{"formula": "intermetallic ZrPdCu", "sg": "I4mm", "xc": "r2SCAN meta-GGA", "wavelength of the reflectance dip [nm]": 480, "minimum reflectance of the dip [%]": 39}
{"formula": "La6P5S", "sg": "C2/m", "xc": "r2SCAN+rVV10", "ε″ (interband, 3 eV)": 6.2, "ε″ (interband, 5 eV)": 7.2}
{"formula": "TaAl2", "sg": "Pnma", "xc": "r2SCAN meta-GGA", "lightness (L*)": 77, "CIE 1976 a* coordinate": 2, "b* (CIELAB color)": 0.00, "C* (CIELAB color)": 2}
{"formula": "barium calcium germanide (BaCaGe)", "sg": "P4/nmm", "xc": "r2SCAN shifted to the HSE06 gap", "n(0)": 3.76, "optical dielectric constant": 14.1, "index of refraction n for 589 nm light": 4.62, "Δn (long-wavelength limit)": 0.027, "optical anisotropy Δn (589 nm)": 1.084, "optical absorption edge at 1 μm⁻¹ (direct transitions only) [eV]": 0.47}
{"formula": "intermetallic UNpGa", "sg": "P-1", "xc": "r2SCAN meta-GGA", "Np 5f electron count per atom (filled states)": 4.2, "occupied Np 5f band centre relative to E_F [eV]": -1.06, "Ga 4s electron count per atom (filled states)": 0.9, "occupied Ga 4s band centre relative to E_F [eV]": -6.42, "Ga 4p electron count per atom (filled states)": 1.7, "occupied Ga 4p band centre relative to E_F [eV]": -2.18}
{"formula": "zirconium indium bismuth nitride (Zr4InBiN2)", "sg": "P-6m2", "xc": "r2SCAN meta-GGA", "real part of the relative permittivity at 633 nm": -2.1, "Im(ε) at 633 nm": 26}
{"formula": "gallium rhodium oxide (GaRh2O6)", "sg": "P4_2/mnm", "xc": "HSE06 hybrid DFT", "magnitude of the largest Rh magnetic moment within atomic spheres [Bohr magnetons]": 0.67, "magnitude of the largest O magnetic moment within atomic spheres [Bohr magnetons]": 0.24}
{"formula": "Cl4 I1 Na1 Pb2", "sg": "C2/m", "xc": "r2SCAN+rVV10", "effective mass of electrons [m_e]": 0.59}
{"formula": "barium hafnium fluoride (Ba2HfF8)", "sg": "Pnma", "xc": "r2SCAN shifted to the HSE06 gap", "n(0)": 1.57, "optical dielectric constant": 2.45, "index of refraction n for 589 nm light": 1.57, "Δn (long-wavelength limit)": 0.014, "optical anisotropy Δn (589 nm)": 0.014, "Abbe number": 99}
{"formula": "intermetallic CaZn13", "sg": "Fm-3c", "xc": "r2SCAN meta-GGA", "elastic modulus c11 [GPa]": 181, "elastic modulus c12 [GPa]": 40.1, "elastic modulus c44 [GPa]": 43.9}
{"formula": "cobalt tin fluoride (CoSnF4)", "sg": "C2", "xc": "r2SCAN+U", "average volume per atom [Å³ per atom]": 14.6}
{"formula": "Cs2BaNb2O7", "sg": "C2/m", "xc": "r2SCAN meta-GGA", "E_hull [meV atom⁻¹]": 0.0, "cohesive energy (E_coh) [eV per atom]": 5.85, "density ρ [g/cc]": 5.81}